Computed values

r2SCAN meta-GGA run on a-InGaZnO4 model prepared by cooling at 270 K/ps, O atom (bonded to 4 Zn at 1.92 to 2.21 Å), defect-free, melt-quenched sample 2 (remark: such values missed their lab check; a learned potential made the glass) finished: quadrupole coupling C_Q of ¹⁷O = -2.81 MHz, field-gradient asymmetry η = 0.40
LAK on r2SCAN geometries run on In-Ga-Zn oxide (amorphous, 2:2:1 metal atomic ratio), O atom (bonded to 1 In, 2 Ga and 1 Zn; to 1 In and 3 Ga without the defect; 2.85 Å from the defect) at interstitial H (charge +1; as a hydroxyl; nearest metals Zn at 2.5 Å, Zn at 2.6 Å, Ga at 2.7 Å, In at 2.7 Å and In at 2.9 Å) (remark: such values missed their lab check; a learned potential made the glass) finished: quadrupole coupling C_Q of ¹⁷O = 2.56 MHz
r2SCAN meta-GGA run on amorphous In-Zn oxide (In:Zn = 1:1), O atom (bonded to 3 In and 1 Zn; 3.89 Å from the defect) at interstitial H (charge -1; as H on metal; nearest metals In at 1.8 Å, Zn at 1.9 Å, In at 2.5 Å, In at 2.8 Å and Zn at 2.8 Å) (remark: such values missed their lab check; a learned potential made the glass; usually not the lowest form at this charge) finished: quadrupole coupling C_Q of ¹⁷O = -1.71 MHz, field-gradient asymmetry η = 0.67
r2SCAN meta-GGA run on Ga2O3 in the amorphous state, O atom (bonded to 3 Ga; 2.55 Å from the defect) at an O vacancy holding one H (charge -1; as H on metal; the missing O was bonded to 3 Ga; nearest metals Ga at 1.8 Å, Ga at 1.9 Å, Ga at 2.4 Å, Ga at 3.3 Å and Ga at 3.6 Å) (remark: such values missed their lab check; a learned potential made the glass; metals trap two of the electrons, and in HSE06 such forms are almost never as stable as charge +1) finished: quadrupole coupling C_Q of ¹⁷O = 4.38 MHz, field-gradient asymmetry η = 0.12
HSE06 on r2SCAN geometries run on amorphous In-Ga-Zn oxide (In:Ga:Zn = 5:1:3), O atom (bonded to 2 In and 1 Zn; to 1 In and 2 Zn without the defect; 2.85 Å from the defect) at interstitial H (charge -1; as a hydroxyl; nearest metals Zn at 2.4 Å, In at 2.6 Å, Zn at 2.6 Å, In at 2.7 Å and Zn at 2.9 Å) (remark: such values missed their lab check; a learned potential made the glass; it may ionize in a larger cell; metals trap two of the electrons, and in HSE06 such forms are almost never as stable as charge +1; includes a lasting rearrangement of the glass) finished: quadrupole coupling C_Q of ¹⁷O = -4.20 MHz
HSE06 on r2SCAN geometries run on In-Ga-Zn oxide (amorphous, 1:1:2 metal atomic ratio), O atom (bonded to 1 In, 1 Ga and 2 Zn; 2.85 Å from the defect) at an O vacancy holding one H (charge -1; as H on metal; the missing O was bonded to 1 Ga and 2 Zn; nearest metals Ga at 1.8 Å, Zn at 2.0 Å, Zn at 2.6 Å, Zn at 3.2 Å and Zn at 3.7 Å) (remark: such values missed their lab check; a learned potential made the glass; it may ionize in a larger cell; metals trap two of the electrons, and in HSE06 such forms are almost never as stable as charge +1; includes a lasting rearrangement of the glass) finished: quadrupole coupling C_Q of ¹⁷O = -3.29 MHz
HSE06 on r2SCAN geometries run on In-Ga-Zn oxide (amorphous, 1:3:6 metal atomic ratio), O atom (bonded to 1 Ga and 2 Zn; to 1 Ga and 3 Zn without the defect; 2.38 Å from the defect) at an O vacancy (charge 0; the missing O was bonded to 2 Ga and 2 Zn; nearest metals Ga at 1.4 Å, Ga at 1.6 Å, Zn at 2.1 Å, Zn at 2.5 Å and Zn at 3.3 Å) (remark: such values missed their lab check; a learned potential made the glass) finished: quadrupole coupling C_Q of ¹⁷O = -2.08 MHz
LAK on r2SCAN geometries run on In-Ga-Zn oxide (amorphous, 5:1:6 metal atomic ratio), O atom (bonded to 3 In and 1 Zn; 2.60 Å from the defect) at interstitial H (charge -1; as H on metal; nearest metals In at 1.9 Å, In at 1.9 Å, In at 2.8 Å, Zn at 3.0 Å and Zn at 3.2 Å) (remark: such values missed their lab check; a learned potential made the glass; usually not the lowest form at this charge) finished: quadrupole coupling C_Q of ¹⁷O = -1.42 MHz
LAK on r2SCAN geometries run on amorphous InGaO_x (In/Ga = 1/2), O atom (bonded to 1 In and 2 Ga at 1.85 to 2.23 Å), defect-free, melt-quenched sample 2 (remark: such values missed their lab check; a learned potential made the glass) finished: quadrupole coupling C_Q of ¹⁷O = 6.01 MHz
r2SCAN meta-GGA run on amorphous InGaO_x (In/Ga = 1/1), O atom (neighbours Ga at 1.81 Å (which has 4 O), Ga at 1.83 Å (4 O), In at 2.19 Å (6 O); 1.63 Å from the defect) at an O vacancy (charge +2; the missing O was bonded to 1 In and 3 Ga; nearest metals In at 2.0 Å, Ga at 2.3 Å, Ga at 2.5 Å, Ga at 2.6 Å and Ga at 2.9 Å) (remark: such values missed their lab check; a learned potential made the glass) finished: quadrupole coupling C_Q of ¹⁷O = 4.30 MHz, field-gradient asymmetry η = 0.76
r2SCAN meta-GGA run on In-Ga-Zn oxide (amorphous, 3:2:1 metal atomic ratio), O atom (bonded to 2 In and 1 Ga; 3.89 Å from the defect) at an O vacancy holding one H (charge -1; as H on metal; the missing O was bonded to 3 In and 1 Ga; nearest metals Ga at 2.0 Å, In at 2.3 Å, In at 2.3 Å, In at 2.8 Å and Zn at 3.5 Å) (remark: such values missed their lab check; a learned potential made the glass; it may ionize in a larger cell; metals trap two of the electrons, and in HSE06 such forms are almost never as stable as charge +1; includes a lasting rearrangement of the glass) finished: quadrupole coupling C_Q of ¹⁷O = 4.72 MHz, field-gradient asymmetry η = 0.23
r2SCAN meta-GGA run on amorphous In-Ga oxide (In:Ga = 1:5), O atom (bonded to 1 In and 2 Ga at 1.84 to 2.39 Å), defect-free, quenched sample 2 (remark: such values missed their lab check; a learned potential made the glass) finished: quadrupole coupling C_Q of ¹⁷O = 5.71 MHz, field-gradient asymmetry η = 0.48
LAK on r2SCAN geometries run on amorphous In-Ga-Zn oxide (In:Ga:Zn = 2:1:2), O atom (bonded to 1 In, 1 Ga and 2 Zn at 1.84 to 2.34 Å), defect-free, quenched sample 3 (remark: such values missed their lab check; a learned potential made the glass) finished: quadrupole coupling C_Q of ¹⁷O = 3.81 MHz
r2SCAN meta-GGA run on In-Ga-Zn oxide (amorphous, 3:1:2 metal atomic ratio), O atom (bonded to 3 In and 1 Zn; 3.78 Å from the defect) at an O vacancy (charge 0; the missing O was bonded to 3 In and 1 Zn; nearest metals Zn at 1.6 Å, In at 1.9 Å, In at 2.5 Å, In at 2.9 Å and In at 3.1 Å) (remark: such values missed their lab check; a learned potential made the glass; it may ionize in a larger cell) finished: quadrupole coupling C_Q of ¹⁷O = 1.37 MHz, field-gradient asymmetry η = 0.56